DFT results

crystal, symmetry, system, method, remark, energy change of the overall reaction per etched atom [eV]
(100)-oriented LiF surface, -, "reaction Li* + F* + Zn(C2H5)2(g) → Li vacancy + Li(C2H5)(g) + ZnF(C2H5)(g) at a top Li atom (originally bonded to 5 F), 1.18 nm² cell", RPBE//r2SCAN+rVV10, r2SCAN+rVV10 missed its lab check on which materials etch, 4.72
"Ga2O3(010) (β phase, bare surface)", -, "reaction Ga* + 3 Hacac(g) → Ga vacancy holding 3 H + Ga(acac)3(g) at a top Ga atom (originally bonded to 3 O), 1.37 nm² cell", ωB97M-V//r2SCAN+rVV10, "r2SCAN+rVV10 missed its lab check on which materials etch; the surface is metastable, as it has a lower form", -4.07
crystalline MnCl2, R-3m, etch reaction MnCl2(s) + Hacac(g) → MnCl(acac)(g) + HCl(g), r2SCAN+rVV10, -, 2.13
(010)-oriented YF3 surface, -, "reaction Y* + 3 F* + 3 Si(CH3)3(OCH3)(g) → Y vacancy + Y(OCH3)3(g) + 3 SiF(CH3)3(g) at a top Y atom (originally bonded to 8 F), 1.66 nm² cell", HSE06-D3(BJ)//r2SCAN+rVV10, r2SCAN+rVV10 missed its lab check on which materials etch, 6.10
crystalline NiCl2, R-3m, etch reaction NiCl2(s) + 2 SMe2(g) → NiCl2(SMe2)2(g), ωB97M-V//r2SCAN+rVV10, only r2SCAN+rVV10 has a lab check's verdict; another spin state is close in energy, 0.51
crystalline ScF3, Pm-3m, etch reaction ScF3(s) + Hacac(g) → ScF2(acac)(g) + HF(g), rev-vdW-DF2//r2SCAN+rVV10, only r2SCAN+rVV10 has a lab check's verdict, 2.45
F-terminated α-Al2O3(0001) (10.2 F/nm²), -, "reaction Al* + 3 F* + 2 H2(g) → Al vacancy + AlH2F(g) + 2 HF(g) at a top Al atom (originally bonded to 3 F and 3 O), in a rebuilt form of the surface, 1.37 nm² cell", ωB97M-V//r2SCAN+rVV10, "r2SCAN+rVV10 missed its lab check on which materials etch; the starting site has a lower form; the surface has many rebuilt forms, and lower ones may exist", 7.84
fluorine-terminated m-HfO2(-111) with a F surface density of 18.3 nm⁻², -, "reaction Hf* + 4 F* + NH3(g) → Hf vacancy + HfF3(NH2)(g) + HF(g) at a top Hf atom (originally bonded to already come out onto the surface, 6.3 Å from its site, and has 6 F), in a rebuilt form of the surface, 1.31 nm² cell", ωB97M-V//r2SCAN+rVV10, "r2SCAN+rVV10 missed its lab check on which materials etch; the surface has many rebuilt forms, and lower ones may exist; the surface is metastable, as it has a lower form", 4.09
(100)-oriented HfF4 surface, -, "reaction Hf* + 4 F* + NH3(g) → Hf vacancy + HfF4(NH3)(g) at a top Hf atom (originally bonded to 6 F), 1.52 nm² cell", r2SCAN+rVV10, not checked against measurements, 2.52
crystalline SnF4, I4/mmm, etch reaction SnF4(s) + 3 HCl(g) → SnFCl3(g) + 3 HF(g), HSE06-D3(BJ)//r2SCAN+rVV10, only r2SCAN+rVV10 has a lab check's verdict, 0.34
(110)-oriented MgF2 surface, -, "reaction Mg* + 2 F* + TMEDA(g) → Mg vacancy + MgF2(TMEDA)(g) (TMEDA = tetramethylethylenediamine) at a top Mg atom (originally bonded to 5 F), 1.58 nm² cell", HSE06-D3(BJ)//r2SCAN+rVV10, not checked against measurements, 3.73
crystalline HfO2, P21/c, etch reaction HfO2(s) + 4 CH3COOH(g) → Hf(CH3COO)4(g) + 2 H2O(g), r2SCAN+rVV10, -, 0.25